According to r²SCAN, Co<sub>3</sub>NiSi<sub>8</sub> (space group Cmmm, No. 65) (-2.4% biaxial strain in the (001) plane, other dimensions held) has a mean distance to the nearest neighbour of 2.252 Å, a shortest distance from Co to its first shell of neighbours of 2.245 Å and a longest distance from Co to its first shell of neighbours of 2.273 Å.
According to r²SCAN, Sc<sub>4</sub>GaC<sub>2</sub>Bi (space group P-6m2, No. 187) (on the lattice of Sc4GaC2Sb) has a mean distance to the nearest neighbour of 2.473 Å and a mean distance from the Bi site to its 12 nearest neighbours of 3.273 Å.
According to r²SCAN, MoW<sub>5</sub>Nb (space group Fmm2, No. 42) (+2.25% biaxial strain in the (001) plane, other dimensions held) has a mean distance to the nearest neighbour of 2.759 Å, a shortest distance from W to its first shell of neighbours of 2.744 Å and a longest distance from W to its first shell of neighbours of 3.280 Å.
At the HSE06 level, In<sub>4</sub>AsPSb<sub>2</sub> (space group I-4, No. 82) (+1.5% shear strain between [001] and [110]) shows a mean distance to the nearest neighbour of 2.647 Å, a shortest distance from P to its first shell of neighbours of 2.575 Å and a longest distance from P to its first shell of neighbours of 2.588 Å.
At the r²SCAN+D3(BJ) level, Ta2ZnBr6 (space group C2/m) (on the lattice of Ta2CdBr6) shows a mean distance to the nearest neighbour of 2.611 Å and a mean distance from the Zn site to its 6 nearest neighbours of 2.637 Å.
At the r²SCAN level, Mg2ScN (space group R-3m) (on the lattice of Mg2InN) shows a mean distance to the nearest neighbour of 2.394 Å and a mean distance from the Sc site to its 12 nearest neighbours of 3.271 Å.
According to HSE06, ordered Hg<sub>0.6</sub>Zn<sub>0.4</sub>S (space group I-4m2, No. 119) (+1% uniaxial strain along [001], other dimensions held) has a mean distance to the nearest neighbour of 2.454 Å, a shortest distance from S to its first shell of neighbours of 2.383 Å and a longest distance from S to its first shell of neighbours of 2.562 Å.
According to r²SCAN, InHf<sub>3</sub>P (space group Cmcm, No. 63) (+2.4% uniaxial strain along [010], other dimensions held) has a mean distance to the nearest neighbour of 2.605 Å, a shortest distance from Hf to its first shell of neighbours of 2.482 Å and a longest distance from Hf to its first shell of neighbours of 2.523 Å.
At the r²SCAN+rVV10 level, VZrTiTe<sub>6</sub> (space group Cm, No. 8) (+1.6% biaxial strain in the (001) plane, other dimensions held) shows a mean distance to the nearest neighbour of 2.786 Å, a shortest distance from Zr to its first shell of neighbours of 2.849 Å and a longest distance from Zr to its first shell of neighbours of 2.917 Å.
According to PBEsol, GaMn<sub>2</sub>AgTe<sub>4</sub> (space group I-42m, No. 121) (on the lattice of AgCd2GaTe4) has a mean distance to the nearest neighbour of 2.722 Å and a mean distance from the Mn site to its 4 nearest neighbours of 2.748 Å.
At the r²SCAN level, a nanosheet of ordered Hf<sub>0.75</sub>Ti<sub>0.25</sub>Te<sub>2</sub> shows a mean distance to the nearest neighbour of 2.848 Å, a height between the outermost atoms of 3.522 Å, a lattice constant a of 3.960 Å, a lattice constant b of 13.70 Å and a mean distance from the Te site to its 3 nearest neighbours of 2.865 Å.
At the r²SCAN level, AlCo<sub>2</sub>Ti (space group P4/mmm, No. 123) (on the lattice of MnCo2Al) shows a mean distance to the nearest neighbour of 2.447 Å and a mean distance from the Ti site to its 8 nearest neighbours of 2.454 Å.
At the PBEsol level, Co<sub>2</sub>Fe<sub>2</sub>Mn (space group Fmm2, No. 42) (+1.12% shear strain between [010] and [001]) shows a mean distance to the nearest neighbour of 2.414 Å, a shortest distance from Mn to its first shell of neighbours of 2.416 Å and a longest distance from Mn to its first shell of neighbours of 2.421 Å.
According to r²SCAN, HgSn<sub>4</sub>SeTe<sub>4</sub> (space group I4mm, No. 107) (+1.5% shear strain between [110] and [001]) has a mean distance to the nearest neighbour of 2.995 Å, a shortest distance from Te to its first shell of neighbours of 3.075 Å and a longest distance from Te to its first shell of neighbours of 3.470 Å.
At the r²SCAN level, NaCu2SbS4 (space group I-42m) (on the lattice of AgCu2SbS4) shows a mean distance to the nearest neighbour of 2.338 Å and a mean distance from the Na site to its 4 nearest neighbours of 2.610 Å.
According to PBEsol, Al<sub>2</sub>Ni<sub>3</sub>Cr (space group Cmmm, No. 65) (spins up-up-down) has a mean distance to the nearest neighbour of 2.465 Å.
According to r²SCAN, V<sub>3</sub>TaHf<sub>2</sub>C<sub>4</sub> (space group P-3m1, No. 164) (on the lattice of Ti2TaV3C4) has a mean distance to the nearest neighbour of 2.076 Å and a mean distance from the Hf site to its 3 nearest neighbours of 2.139 Å.
According to PBEsol, Ni<sub>5</sub>FeV<sub>2</sub> (space group Cmmm, No. 65) (on the lattice of V2FePt5) (remark: doubtful) has a mean distance to the nearest neighbour of 2.692 Å and a mean distance from the Ni site to its 12 nearest neighbours of 2.705 Å.
At the HSE06 level, a nanosheet of InB<sub>3</sub>N<sub>2</sub>P<sub>2</sub> shows a mean distance to the nearest neighbour of 1.649 Å, a height between the outermost atoms of 3.766 Å, a lattice constant a of 3.112 Å, a lattice constant b of 5.344 Å and a mean distance from the In site to its 2 nearest neighbours of 2.044 Å.
According to r²SCAN+D3(BJ), TaTi4S7Se3 (space group P3m1) (on the lattice of TaSn4S7Se3) has a mean distance to the nearest neighbour of 2.505 Å and a mean distance from the Ti site to its 6 nearest neighbours of 2.506 Å.
According to r²SCAN, a nanosheet of ordered In<sub>0.75</sub>Ga<sub>0.25</sub>Te (+1.5% uniaxial strain along a shortest lattice vector, other dimensions held) has a mean distance to the nearest neighbour of 2.741 Å, a height between the outermost atoms of 5.499 Å, a shortest distance from Ga to its first shell of neighbours of 2.638 Å and a longest distance from Ga to its first shell of neighbours of 2.737 Å.
At the r²SCAN level, CrPt2Cd (space group P4/mmm) (on the lattice of CrPt2Ag) shows a mean distance to the nearest neighbour of 2.693 Å and a mean distance from the Cd site to its 12 nearest neighbours of 2.861 Å.
At the r²SCAN level, AlIn<sub>6</sub>As<sub>5</sub>Sb<sub>2</sub> (space group R3m, No. 160) (on the lattice of In6AlP5Sb2) shows a mean distance to the nearest neighbour of 2.587 Å and a mean distance from the As site to its 4 nearest neighbours of 2.585 Å.
At the r²SCAN level, Cr<sub>7</sub>Ge (space group Pm-3, No. 200) (+2% biaxial strain in the (111) plane) (remark: doubtful) shows a mean distance to the nearest neighbour of 2.310 Å and a shortest distance from Cr to its first shell of neighbours of 2.239 Å.